We ran r²SCAN+rVV10 on Li2CeYTe4 in P2/m and found that its volume is 30 Å³ per atom.
We ran DFT-HSE06 on Ra2MnNbO6 in I4/mmm and found that its computed band gap is 2.7 eV.
When Y4BiTeSe2 in P2/m is calculated with r²SCAN+rVV10, the energy of formation is -1.7 eV per atom.
We ran r²SCAN+rVV10 on AgHgCdCl5 in C2/c and found that its volume is 27 Å³ per atom.
We ran r²SCAN+rVV10 on BaAu2SbAs in P2_1/m and found that its electrons per atom (filled shells, Sb 5p) is 4.0, its band centre from the Fermi level (filled shells, Sb 5p) is -3.15 eV, its electrons per atom (filled shells, As 4s) is 1.9, its band centre from the Fermi level (filled shells, As 4s) is -10.97 eV, its electrons per atom (filled shells, As 4p) is 3.9 and its band centre from the Fermi level (filled shells, As 4p) is -3.42 eV.
When CsBi(CO3)2 in C2/c is calculated with DFT-r2SCAN, the energy of formation is -1.6 eV per atom.
We ran DFT-r2SCAN on Ta2Pd3Pt4 in C2/m and found that its states at the Fermi level is 0.50 per eV per atom.
When VNiRuPt in Pmmm is calculated with DFT-r2SCAN, the mean interband ε2 from 800 to 2500 nm is 44.
We ran DFT-r2SCAN on BaNi in Cmcm and found that its resistivity times mean free path along worst axis is 60.5 ×10⁻¹⁶ Ω m².
When Sr2PaScAs4 in P2/m is calculated with DFT-HSE06, the computed band gap is 0.7 eV.
When Ta2NiPd6 in Fmmm is calculated with DFT-r2SCAN, the colour CIELAB (L*) is 80, the colour CIELAB (a*) is 0.00, the colour CIELAB (b*) is 1 and the colour CIELAB (C*) is 1.
When Hf2PTe in P6_3/mmc is calculated with DFT-r2SCAN (remark: metallic, and in good metals electrons carry most of the heat), the bulk over shear modulus is 1.80, the longitudinal sound speed is 4.38 km/s, the transverse sound speed is 2.48 km/s, the mean sound speed is 2.75 km/s, the Debye temperature is 298 K and the minimum lattice thermal conductivity is 0.68 W/(m K).